| Compound | System | Method | Remark | Result |
|---|---|---|---|---|
| hydroxylated monoclinic HfO2(001) surface (7.6 bridging OH/nm²) | N atom (in C8H26N4Zr; bonded to H, 2 C and Zr; donating an H bond to O; one of 2 alike) of reacted Zr(NMe2)4 (turned into C8H26N4Zr (with H2 from the slab, on O)), surface coverage 0.95 nm⁻² | r²SCAN ΔSCF on r²SCAN+rVV10 geometries | its lab check passed, but had no case like this; other products may be lower | core-level N 1s binding energy (from the vacuum level of the adsorbate-free surface, calibrated to one measured line) 404.53 eV |
| wurtzite gallium mononitride | substitutional Ca impurity at the Ga site paired with a substitutional In impurity at the Ga site, charge state +1, S = 1, approximately Cs symmetry | HSE | - | net spin on all the Ca atoms 0.09 electrons; net spin on all the Ga atoms -0.05 electrons; net spin on all the In atoms 0.00 electrons; net spin on all the N atoms 1.96 electrons |
| CH3CO* fragmentation step giving CH3* + CO* on an Ir(100) slab | - | rev-vdW-DF2 | not checked against measurements | reaction energy (each species adsorbed separately) -0.41 eV |
| gaseous TaOCl | name: chlorooxotantalum | binary-encounter-Bethe (BEB) theory on G0W0 levels//ωB97X-D3(BJ) | not checked against measurements; a ground state's spin is unsure; spin-contaminated; lacks the spin-orbit correction | total electron-impact ionization cross section at 70 eV 10.1 Å²; total electron-impact ionization cross section at 100 eV 9.76 Å²; total electron-impact ionization cross section at 200 eV 7.73 Å²; total electron-impact ionization cross section at 500 eV 4.55 Å²; total electron-impact ionization cross section at 1000 eV 2.76 Å² |